DFT results

Calculations on Ti3IrGa5 intermetallic [P-62m, no. 189] (using the Zr3IrGa5 cell parameters) with PBEsol yield a density of states within about 0.2 eV of the Fermi level of 0.715 states/eV per atom.

Calculations on BaIn2 [Imma] (-1.5% biaxial strain in the (001) plane) with WC yield a density of states within about 0.2 eV of the Fermi level of 0.263 states/eV per atom, an energy relative to the unstrained cell of 2.761 meV/atom and a mean in-plane stress, positive in tension of -0.960 GPa.

Calculations on BaMgGa intermetallic [P4/nmm, no. 129] (using the BaMgSi cell parameters) with PBEsol yield a density of states within about 0.2 eV of the Fermi level of 0.735 states/eV per atom, a Drude plasma energy (mean over directions) of 3.057 eV, a Drude plasma energy (in the basal plane) of 3.611 eV, a Drude plasma energy (along c) of 1.400 eV, a resistivity times mean free path, ρλ (mean over directions) of 19.88 10⁻¹⁶ Ω m² and a resistivity times mean free path, ρλ (in the basal plane) of 14.80 10⁻¹⁶ Ω m².

Calculations on CuZn3Te4 (copper zinc telluride) [P-43m, no. 215] (biaxial ε_∥ = +2%, (110) plane) with PBEsol (remark: doubtful: the k-mesh, or the interpolation on it, may be too coarse) yield a density of states within about 0.2 eV of the Fermi level of 0.459 states/eV per atom.

With PBEsol, we obtain for Zr3Co [Cmcm] (+1.5% shear strain between [010] and [001]) a density of states within about 0.2 eV of the Fermi level of 1.137 states/eV per atom, an energy relative to the unstrained cell of 0.571 meV/atom and a shear stress of 0.642 GPa.

With HSE06, we obtain for IrAg2CuAl4 [P3m1] (+1.6% uniaxial strain along [11-20]) a density of states within about 0.2 eV of the Fermi level of 0.197 states/eV per atom, an energy relative to the unstrained cell of 1.936 meV/atom and a uniaxial stress, positive in tension of 2.199 GPa.

Calculations on La2CP3 [Imm2] with PBEsol yield a density of states within about 0.2 eV of the Fermi level of 0.314 states/eV per atom.

Calculations on Cu3AgIn intermetallic [Cm, no. 8] (at 10 gigapascals) with r2SCAN yield a density of states within about 0.2 eV of the Fermi level of 0.265 states/eV per atom.

Calculations on Au2AgZn intermetallic [P4/mmm, no. 123] with PBEsol yield a density of states within about 0.2 eV of the Fermi level of 0.264 states/eV per atom, a mean Fermi velocity of 11.51 10⁵ m/s, a shear modulus (Hill average) of 24.85 GPa, a Young's modulus (Hill average) of 70.49 GPa, an elastic constant C11 of 155.3 GPa and an elastic constant C12 of 132.7 GPa.

With revTPSS, we obtain for LaZnAl intermetallic [P4/nmm, no. 129] a density of states within about 0.2 eV of the Fermi level of 0.872 states/eV per atom.

Calculations on Ca2ScAg3 intermetallic [P4/mmm, no. 123] with WC yield a density of states within about 0.2 eV of the Fermi level of 0.751 states/eV per atom.

With PBEsol, we obtain for LaAgSb2 (lanthanum silver antimonide) [P4/nmm, no. 129] a density of states within about 0.2 eV of the Fermi level of 0.264 states/eV per atom.

Calculations on Ti4InSiN2 [P-6m2, no. 187] with r²SCAN+SOC yield a density of states within about 0.2 eV of the Fermi level of 0.506 states/eV per atom.

Calculations on ZrSeTe [C2/m] (+1.6% uniaxial strain along [100]) with vdW-DF-cx yield a density of states within about 0.2 eV of the Fermi level of 0.146 states/eV per atom.

Calculations on Li3In intermetallic [Fm-3m, no. 225] (at 3 gigapascals) with PBEsol yield a density of states within about 0.2 eV of the Fermi level of 0.371 states/eV per atom and a mean Fermi velocity of 8.808 10⁵ m/s.

With PBEsol, we obtain for ordered In0.8Ga0.2Sb [R3m, no. 160] a density of states within about 0.2 eV of the Fermi level of 0.045 states/eV per atom, a shear modulus (Hill average) of 21.63 GPa, a Young's modulus (Hill average) of 55.78 GPa, an elastic constant C11 of 76.09 GPa, an elastic constant C12 of 29.77 GPa and an elastic constant C13 of 25.42 GPa.

With HISS, we obtain for TiGeSi [C2/m] (on the lattice of MoGeSi) a density of states within about 0.2 eV of the Fermi level of 0.587 states/eV per atom.

With AM05, we obtain for Ti3TaSi2 (titanium tantalum silicide) [Cmmm, no. 65] a density of states within about 0.2 eV of the Fermi level of 0.805 states/eV per atom.

Calculations on IrPdGeSi [Pmn2_1, no. 31] with HSE06 yield a density of states within about 0.2 eV of the Fermi level of 0.119 states/eV per atom.

With PBEsol, we obtain for ZrV2C2 (zirconium vanadium carbide) [Immm, no. 71] a density of states within about 0.2 eV of the Fermi level of 0.367 states/eV per atom, a shear modulus (Hill average) of 144.4 GPa, a Young's modulus (Hill average) of 350.9 GPa, a Drude plasma energy (mean over directions) of 3.603 eV, a resistivity times mean free path, ρλ (mean over directions) of 16.32 10⁻¹⁶ Ω m² and a Poisson's ratio (Hill average) of 0.215.

With PBEsol, we obtain for SrAl3Si [I4mm] (remark: doubtful) a density of states within about 0.2 eV of the Fermi level of 0.368 states/eV per atom.

With rev-vdW-DF2, we obtain for PbSTe [P63mc] (remark: doubtful) a density of states within about 0.2 eV of the Fermi level of 0.908 states/eV per atom.

Calculations on CdAuSn [F-43m] with PBEsol yield a density of states within about 0.2 eV of the Fermi level of 0.308 states/eV per atom, a mean Fermi velocity of 11.04 10⁵ m/s, a Drude plasma energy (mean over directions) of 6.707 eV and a resistivity times mean free path, ρλ (mean over directions) of 13.04 10⁻¹⁶ Ω m².

With LDA, we obtain for B19 VPt [Pmma] (-1.6% uniaxial strain along [010]) a density of states within about 0.2 eV of the Fermi level of 0.978 states/eV per atom and a mean Fermi velocity of 3.198 10⁵ m/s.